Simulation summary

Cd2PF (R-3m) by DFT-r2SCAN -> calculated VBM–CBM gap 0.00 eV
HfZrO4 (P-4m2), +1% uniaxial strain along [110] by DFT-PBEsol (remark: without LO-TO splitting) -> top zone-centre optical mode 650 cm⁻¹
ZnCdS2 (P63mc), P3m1 atomic arrangement with 50% mixed pairs by Stillinger-Weber (force field) -> cell volume per atom 22.2 Å3/atom
InGaAl2O6 (R3), +0.8% biaxial strain in the (0001) plane by PET-OMat-S (machine-learned potential) -> cell volume per atom 10.2 Å3/atom